First-principles data

[PBE+rVV10L+U] CrBr2Cl, two-dimensional structure (remark: doubtful: it includes the strain energy of another functional's geometry): energy of mixing from CrBr3 and CrCl3 as such sheets = 2.711 meV/atom